Simulation summary

crystal  space group  case  theory  remark  result  experiment
rocksalt ZnO  -  (001) face, t_film = 6.4 Å  DFT (PBEsol)  -  calculated band gap 0.77 eV  bulk ZnO (hexagonal): band gap 3.2 eV (300 K, direct)
Ga6Se3Te2S  -  2D form  WC  doubtful  electron affinity 3.43 eV  -
HfTaN2  Amm2  -  optB86b-vdW  -  density of states within about 0.4 eV of the Fermi level 0.318 states/eV per atom  -
ScGaO3  C2/m  (100) face, t_film = 18.8 Å  DFT (PBEsol)  -  electron affinity 3.00 eV  -
AlBN2  -  film with its surfaces parallel to the (11-20) planes, ca. 7 Å thick, outermost nitrogen exchanged for antimony  PBE+D3(BJ)  -  ionization energy 4.94 eV  -
NiFe  C2/m  (001) face, t_film = 8.5 Å  DFT (PBEsol)  -  surface energy 2.75 J/m2  -
In2PSb  R3m  silicon replacing phosphorus, dopant: Si, 14.3%  DFT (PBE)  -  density of states within about 0.4 eV of the Fermi level 0.148 states/eV per atom  -
Ni4MnCu3  I4/mmm  Pd substituting for Cu (next to 4 Cu and 8 Ni), 16.7% Pd  DFT (PBEsol)  -  net spin moment of the cell 10.84 μB; largest spin moment on one atom 3.412 μB  -